Formula; Symmetry; Method; Distance between nearest nickel atoms [angstrom]; Shortest Ni–Pd distance [angstrom]
NiPd; C2/m; r2SCAN; 2.46; 2.58